- orthorhombic VTaSi in #62: hybrid DFT (HSE06) density of states N(E) averaged over approximately E_F ± 0.4 eV 0.292 states/eV per atom
- Pd5S2 in P-1, neutral S vacancy, 28-atom cell: r²SCAN+SOC density of states N(E) averaged over approximately E_F ± 0.4 eV 0.581 states/eV per atom